First-principles data

Hf7ZrC8 (P4/mmm)
functional: DFT (PBE)
single-crystal elastic constant C33: 508.5 GPa
single-crystal elastic constant C44: 171.0 GPa
Hill-averaged Poisson ratio: 0.195

BeGePAs (R3m)
functional: DFT (PBEsol)
single-crystal elastic constant C33: 168.7 GPa
single-crystal elastic constant C44: 52.13 GPa

InGaAlAs3 (P3m1)
functional: DFT (PBEsol)
single-crystal elastic constant C33: 130.4 GPa
single-crystal elastic constant C44: 30.83 GPa

InGa2AlO6 (R3)
functional: DFT-LDA
single-crystal elastic constant C33: 329.1 GPa
single-crystal elastic constant C44: 87.51 GPa
Hill-averaged Poisson ratio: 0.301
longitudinal sound speed in the polycrystalline material: 7.405 km s⁻¹
S-wave velocity of the polycrystalline material: 3.952 km s⁻¹
Debye temperature (elastic): 615.1 K

ScAlIn2O6 (R3)
functional: DFT (PBEsol)
single-crystal elastic constant C33: 249.9 GPa
single-crystal elastic constant C44: 75.07 GPa
ω_max(Γ) of the simulation cell: 631.1 cm⁻¹
mixing enthalpy with respect to R3 ScIn3O6 and R3 ScAl3O6: 30.04 meV atom⁻¹
Hill-averaged Poisson ratio: 0.316
longitudinal sound speed in the polycrystalline material: 7.026 km s⁻¹

Ti3CN2 (P-3m1)
functional: DFT (PBE)
single-crystal elastic constant C33: 503.6 GPa
single-crystal elastic constant C44: 198.3 GPa

Zr3C2 (R-3c)
functional: DFT (PBEsol)
single-crystal elastic constant C33: 337.5 GPa
single-crystal elastic constant C44: 96.55 GPa
Hill-averaged Poisson ratio: 0.305
longitudinal sound speed in the polycrystalline material: 6.714 km s⁻¹
S-wave velocity of the polycrystalline material: 3.557 km s⁻¹
Debye temperature (elastic): 479.2 K

Cr3MnGaAl (P4mm)
functional: DFT (PBEsol)
single-crystal elastic constant C33: 305.6 GPa
single-crystal elastic constant C44: 121.5 GPa
Hill-averaged Poisson ratio: 0.262
longitudinal sound speed in the polycrystalline material: 7.239 km s⁻¹
S-wave velocity of the polycrystalline material: 4.112 km s⁻¹
Debye temperature (elastic): 594.7 K

Li4PCl (R-3m)
functional: DFT (PBE)
single-crystal elastic constant C33: 36.61 GPa
single-crystal elastic constant C44: 11.47 GPa

NbMoN2 (P63/mmc)
functional: DFT (PBE)
single-crystal elastic constant C33: 755.5 GPa
single-crystal elastic constant C44: 248.4 GPa

ZrMoTe8 (P422)
functional: DFT (PBE)
single-crystal elastic constant C33: 71.16 GPa
single-crystal elastic constant C44: 12.78 GPa
Hill-averaged Poisson ratio: 0.235
longitudinal sound speed in the polycrystalline material: 3.032 km s⁻¹
S-wave velocity of the polycrystalline material: 1.784 km s⁻¹
Debye temperature (elastic): 188.8 K

ThPt3 (P63/mmc)
functional: DFT (PBEsol)
single-crystal elastic constant C33: 276.8 GPa
single-crystal elastic constant C44: 28.11 GPa
Hill-averaged Poisson ratio: 0.385
longitudinal sound speed in the polycrystalline material: 3.787 km s⁻¹
S-wave velocity of the polycrystalline material: 1.640 km s⁻¹
Debye temperature (elastic): 209.2 K

AlB4N5 (R3m)
functional: GFN1-xTB (tight binding)
single-crystal elastic constant C33: 652.0 GPa
single-crystal elastic constant C44: 172.2 GPa

Pb4SnS2Te3 (R-3m)
functional: DFT (PBEsol)
single-crystal elastic constant C33: 70.35 GPa
single-crystal elastic constant C44: 48.11 GPa
Hill-averaged Poisson ratio: 0.260
longitudinal sound speed in the polycrystalline material: 3.376 km s⁻¹
S-wave velocity of the polycrystalline material: 1.922 km s⁻¹
Debye temperature (elastic): 205.7 K

InAlO3 (R3c)
functional: DFT (PBE)
single-crystal elastic constant C33: 239.5 GPa
single-crystal elastic constant C44: 84.00 GPa

CoNiCu2Al6 (P3m1)
functional: DFT (PBEsol)
single-crystal elastic constant C33: 296.0 GPa
single-crystal elastic constant C44: 86.35 GPa

Zr3CN (R-3)
functional: DFT (PBEsol)
single-crystal elastic constant C33: 347.9 GPa
single-crystal elastic constant C44: 105.4 GPa

LiCuCl2 (P3m1)
functional: DFT (PBE)
single-crystal elastic constant C33: 52.55 GPa
single-crystal elastic constant C44: 7.93 GPa

Ru2Pt2NiAl5 (P4mm)
functional: DFT (PBE)
single-crystal elastic constant C33: 311.3 GPa
single-crystal elastic constant C44: 92.39 GPa

AlBCO (P3m1)
functional: rev-vdW-DF2
single-crystal elastic constant C33: 55.60 GPa
single-crystal elastic constant C44: 16.14 GPa

Cs2HI (P4/mbm)
functional: BLYP
single-crystal elastic constant C33: 27.05 GPa
single-crystal elastic constant C44: 2.89 GPa
ω_max(Γ) of the simulation cell: 597.3 cm⁻¹

HfSnSi2O8 (I-4m2)
functional: DFT (PBEsol)
single-crystal elastic constant C33: 463.1 GPa
single-crystal elastic constant C44: 98.86 GPa
Hill-averaged Poisson ratio: 0.300
longitudinal sound speed in the polycrystalline material: 7.507 km s⁻¹
S-wave velocity of the polycrystalline material: 4.009 km s⁻¹
Debye temperature (elastic): 604.6 K

AlB2-type hafnium diboride
functional: DFT (PBEsol)
single-crystal elastic constant C33: 460.9 GPa
single-crystal elastic constant C44: 272.6 GPa
Hill-averaged Poisson ratio: 0.136
longitudinal sound speed in the polycrystalline material: 7.242 km s⁻¹
S-wave velocity of the polycrystalline material: 4.699 km s⁻¹
Debye temperature (elastic): 718.7 K
experiment: Poisson's ratio 0.12 (AlB2 type), Debye temperature 499 K (calorimetric, low-temperature heat capacity)

Mg3ZnIn2 (P-62m)
functional: DFT (PBE)
single-crystal elastic constant C33: 68.21 GPa
single-crystal elastic constant C44: 7.20 GPa
Hill-averaged Poisson ratio: 0.375
longitudinal sound speed in the polycrystalline material: 3.485 km s⁻¹
S-wave velocity of the polycrystalline material: 1.558 km s⁻¹
Debye temperature (elastic): 185.4 K